{"formula": "KZn₂AsH₂", "sg": "P2₁/m, No. 11", "xc": "r2SCAN shifted to the HSE06 gap", "direct optical absorption onset E_onset at 1 μm⁻¹ [eV]": 3.23, "calculated absorption onset relative to the band gap [eV]": 0.51, "direct optical absorption onset E_onset at 10 μm⁻¹ [eV]": 3.85, "direct absorption coefficient at 589 nm [per μm]": 0.00, "η_max of an ideal 0.5 μm thick solar cell (direct transitions only) [%]": 2.7}
{"formula": "Ba3SiS5", "sg": "I4/mcm", "xc": "r2SCAN+rVV10 shifted to the HSE06 gap", "direct optical absorption onset E_onset at 1 μm⁻¹ [eV]": 3.74, "calculated absorption onset relative to the band gap [eV]": 0.59, "direct optical absorption onset E_onset at 10 μm⁻¹ [eV]": 4.43, "direct absorption coefficient at 589 nm [per μm]": 0.00, "η_max of an ideal 0.5 μm thick solar cell (direct transitions only) [%]": 0.6}
{"formula": "K₂TlScF₆", "sg": "R3̄, No. 148", "xc": "r2SCAN shifted to the HSE06 gap", "direct optical absorption onset E_onset at 1 μm⁻¹ [eV]": 6.11, "calculated absorption onset relative to the band gap [eV]": 0.02, "direct optical absorption onset E_onset at 10 μm⁻¹ [eV]": 6.44, "direct absorption coefficient at 589 nm [per μm]": 0.00, "η_max of an ideal 0.5 μm thick solar cell (direct transitions only) [%]": 0.0}
{"formula": "CdHfSiO₅", "sg": "C2/c, No. 15", "xc": "r2SCAN shifted to the HSE06 gap", "direct optical absorption onset E_onset at 1 μm⁻¹ [eV]": 4.89, "calculated absorption onset relative to the band gap [eV]": 0.26, "direct optical absorption onset E_onset at 10 μm⁻¹ [eV]": 6.15, "direct absorption coefficient at 589 nm [per μm]": 0.00, "η_max of an ideal 0.5 μm thick solar cell (direct transitions only) [%]": 0.0}
{"formula": "Ca₂YNbO₆", "sg": "C2/m, No. 12", "xc": "r2SCAN shifted to the HSE06 gap", "direct optical absorption onset E_onset at 1 μm⁻¹ [eV]": 5.16, "calculated absorption onset relative to the band gap [eV]": 0.35, "direct optical absorption onset E_onset at 10 μm⁻¹ [eV]": 5.30, "direct absorption coefficient at 589 nm [per μm]": 0.00, "η_max of an ideal 0.5 μm thick solar cell (direct transitions only) [%]": 0.0}
{"formula": "Ba₂(OH)₂IBr", "sg": "P3m1, No. 156", "xc": "r2SCAN shifted to the HSE06 gap with spin–orbit coupling", "direct optical absorption onset E_onset at 1 μm⁻¹ [eV]": 5.09, "calculated absorption onset relative to the band gap [eV]": 0.66, "direct optical absorption onset E_onset at 10 μm⁻¹ [eV]": 5.62, "direct absorption coefficient at 589 nm [per μm]": 0.00, "η_max of an ideal 0.5 μm thick solar cell (direct transitions only) [%]": 0.0}
{"formula": "Rb₂InHCl₆", "sg": "Cm, No. 8", "xc": "r2SCAN+rVV10 shifted to the HSE06 gap", "direct optical absorption onset E_onset at 1 μm⁻¹ [eV]": 5.05, "calculated absorption onset relative to the band gap [eV]": 0.26, "direct optical absorption onset E_onset at 10 μm⁻¹ [eV]": 5.47, "direct absorption coefficient at 589 nm [per μm]": 0.00, "η_max of an ideal 0.5 μm thick solar cell (direct transitions only) [%]": 0.0}
{"formula": "K2MgSiO4", "sg": "Pca21", "xc": "r2SCAN shifted to the HSE06 gap", "direct optical absorption onset E_onset at 1 μm⁻¹ [eV]": 6.90, "calculated absorption onset relative to the band gap [eV]": 1.01, "direct optical absorption onset E_onset at 10 μm⁻¹ [eV]": 7.41, "direct absorption coefficient at 589 nm [per μm]": 0.00, "η_max of an ideal 0.5 μm thick solar cell (direct transitions only) [%]": 0.0}
{"formula": "ordered Ba₀.₆Sr₀.₄Cl₂", "sg": "R3̄m, No. 166", "xc": "r2SCAN+rVV10 shifted to the HSE06 gap", "direct optical absorption onset E_onset at 1 μm⁻¹ [eV]": 7.09, "calculated absorption onset relative to the band gap [eV]": 0.39, "direct optical absorption onset E_onset at 10 μm⁻¹ [eV]": 7.50, "direct absorption coefficient at 589 nm [per μm]": 0.00, "η_max of an ideal 0.5 μm thick solar cell (direct transitions only) [%]": 0.0}
{"formula": "Zn₃B₇O₁₃F boracite", "xc": "r2SCAN shifted to the HSE06 gap", "direct optical absorption onset E_onset at 1 μm⁻¹ [eV]": 6.93, "calculated absorption onset relative to the band gap [eV]": 0.56, "direct optical absorption onset E_onset at 10 μm⁻¹ [eV]": 7.47, "direct absorption coefficient at 589 nm [per μm]": 0.00, "η_max of an ideal 0.5 μm thick solar cell (direct transitions only) [%]": 0.0}
{"formula": "TlV3O6(SeO3)2", "sg": "P63", "xc": "r2SCAN+rVV10 shifted to the HSE06 gap", "direct optical absorption onset E_onset at 1 μm⁻¹ [eV]": 4.04, "calculated absorption onset relative to the band gap [eV]": 0.09, "direct optical absorption onset E_onset at 10 μm⁻¹ [eV]": 4.36, "direct absorption coefficient at 589 nm [per μm]": 0.00, "η_max of an ideal 0.5 μm thick solar cell (direct transitions only) [%]": 0.0}
{"formula": "CsAgYBr₅", "sg": "C2/c, No. 15", "xc": "r2SCAN+rVV10 shifted to the HSE06 gap", "direct optical absorption onset E_onset at 1 μm⁻¹ [eV]": 4.41, "calculated absorption onset relative to the band gap [eV]": 0.26, "direct optical absorption onset E_onset at 10 μm⁻¹ [eV]": 4.80, "direct absorption coefficient at 589 nm [per μm]": 0.00, "η_max of an ideal 0.5 μm thick solar cell (direct transitions only) [%]": 0.0}
{"formula": "KTi2H2F11", "sg": "P-1", "xc": "r2SCAN shifted to the HSE06 gap", "direct optical absorption onset E_onset at 1 μm⁻¹ [eV]": 6.95, "calculated absorption onset relative to the band gap [eV]": 0.12, "direct optical absorption onset E_onset at 10 μm⁻¹ [eV]": 7.30, "direct absorption coefficient at 589 nm [per μm]": 0.00, "η_max of an ideal 0.5 μm thick solar cell (direct transitions only) [%]": 0.0}
{"formula": "Rb2Cd(CO3)2", "sg": "R-3m", "xc": "r2SCAN shifted to the HSE06 gap", "direct optical absorption onset E_onset at 1 μm⁻¹ [eV]": 6.03, "calculated absorption onset relative to the band gap [eV]": 1.36, "direct optical absorption onset E_onset at 10 μm⁻¹ [eV]": 6.47, "direct absorption coefficient at 589 nm [per μm]": 0.00, "η_max of an ideal 0.5 μm thick solar cell (direct transitions only) [%]": 0.0}
{"formula": "Tl₂ReCl₅F", "sg": "I4mm, No. 107", "xc": "r2SCAN+rVV10 shifted to the HSE06 gap", "direct optical absorption onset E_onset at 1 μm⁻¹ [eV]": 3.01, "calculated absorption onset relative to the band gap [eV]": 0.19, "direct optical absorption onset E_onset at 10 μm⁻¹ [eV]": 3.29, "direct absorption coefficient at 589 nm [per μm]": 0.00, "η_max of an ideal 0.5 μm thick solar cell (direct transitions only) [%]": 2.8}
{"formula": "thallium iodate", "sg": "R3m, No. 160", "xc": "r2SCAN shifted to the HSE06 gap", "direct optical absorption onset E_onset at 1 μm⁻¹ [eV]": 3.80, "calculated absorption onset relative to the band gap [eV]": 0.00, "direct optical absorption onset E_onset at 10 μm⁻¹ [eV]": 4.42, "direct absorption coefficient at 589 nm [per μm]": 0.00, "η_max of an ideal 0.5 μm thick solar cell (direct transitions only) [%]": 0.2}